First-principles data

Calculations on a sheet of BiSbSe3 in R3m (2 layers) with HSE06 (remark: doubtful) yield an ionization potential of 5.70 eV. Calculations on the (110) facet of 3C-SiC (hydrogen-terminated film, 6.2 Å thick) with PBE0@PBE yield an ionization potential of 6.15 eV. With PBE+D3, we obtain for the (101) facet of tetragonal LaOCl (t_film = 14.2 Å) an ionization potential of 6.19 eV. With LDA, we obtain for the (100) facet of Cd2ZnS2Se in No. 119 (t_film = 8.1 Å) an ionization potential of 5.92 eV. With PBE, we obtain for the (10-10) facet of wurtzite CuCl in No. 186 (t_film = 6.4 Å) an ionization potential of 5.00 eV. Calculations on a 2D sheet of PtSSe in No. 11 (3L) with vdW-DF-cx yield an ionization potential of 5.12 eV. Calculations on the (110) facet of tetragonal AgGaS2 (t_film = 8.2 Å) with rev-vdW-DF2 yield an ionization potential of 6.15 eV. Calculations on a 2D sheet of GaS in No. 187 (4L) with PBE+D4 yield an ionization potential of 5.70 eV. Experimentally, GaS (P63/mmc) has an ionisation energy of 6.5 eV. Calculations on a 2D sheet of NiTiCl6 in No. 146 (thickness 1 layer) with LDA yield an ionization potential of 6.99 eV. With HSE06@PBE, we obtain for a 2D sheet of BiSbTe2Se in No. 160 (3L) (remark: doubtful) an ionization potential of 5.53 eV. Calculations on the (11-20) facet of MgHg2S3 in No. 156 (t_film = 4.1 Å) with HSE06@PBE yield an ionization potential of 6.55 eV. With WC, we obtain for the (010) surface of K2PbSiTe4 in C2/m (4.2 Å film) an ionization potential of 4.59 eV. With HSE06@PBE, we obtain for the (11-20) facet of Cd2MgSeTe2 in No. 156 (t_film = 9.1 Å) an ionization potential of 6.08 eV. Calculations on the (100) surface of α-CdSO4 in Pmn21 (9.9 Å film) with PW91 yield an ionization potential of 7.70 eV. With vdW-DF-cx, we obtain for the (11-20) facet of Al4PAs2Sb in No. 156 (t_film = 10.2 Å) an ionization potential of 4.91 eV. With r2SCAN, we obtain for the (11-20) facet of CaCuP in No. 194 (t_film = 6.0 Å) an ionization potential of 4.20 eV. Calculations on a 2D sheet of InTe in No. 160 (2L) with revPBE+D3(BJ) (remark: doubtful) yield an ionization potential of 4.95 eV. Calculations on the (11-20) surface of Al5P3As2 in R3m (3.9 Å film) with PBE yield an ionization potential of 5.86 eV. With PBE+D3(BJ), we obtain for a 2D sheet of Bi2OS2 in No. 129 (2L) an ionization potential of 5.03 eV. With HSE06@PBE, we obtain for a 2D sheet of SnPtS4 in No. 10 (thickness 1 layer) an ionization potential of 6.70 eV. Calculations on the (110) surface of SrMgSe2 in P4/mmm (8.9 Å film) with PBEsol yield an ionization potential of 4.54 eV. With LDA, we obtain for a sheet of GeCrTe3 in R-3 (2 layers) an ionization potential of 5.07 eV. With PBEsol, we obtain for the (11-20) facet of Al2NP in No. 156 (t_film = 6.9 Å) an ionization potential of 5.31 eV. Calculations on the (11-20) facet of InGaPSb in No. 156 (t_film = 6.3 Å) with PBE yield an ionization potential of 4.88 eV. Calculations on a 2D sheet of WMoS4 in No. 6 (4L) with PBE+D3(BJ) (remark: doubtful) yield an ionization potential of 5.24 eV. With PBE, we obtain for the (100) facet of SrCaTi2O6 in No. 121 (t_film = 8.1 Å) an ionization potential of 6.13 eV. Calculations on the (100) facet of t-ZrO2 (t_film = 7.2 Å) with HSE06 yield an ionization potential of 6.90 eV. Calculations on a 2D sheet of SnZnSe2 in No. 160 (4L) with LDA (remark: doubtful) yield an ionization potential of 6.30 eV. Calculations on the (11-20) facet of Pb2SnS2Te in No. 156 (t_film = 4.3 Å) with PBE yield an ionization potential of 4.65 eV. With LDA, we obtain for the (010) surface of Pb4SnS5 in Immm (5.8 Å film) an ionization potential of 4.37 eV. With PBEsol, we obtain for the (010) surface of SiGeO4 in Cmmm (12.4 Å film) an ionization potential of 7.84 eV. With HSE06@PBE, we obtain for a sheet of AlSe in C2/m (2 layers) an ionization potential of 5.39 eV.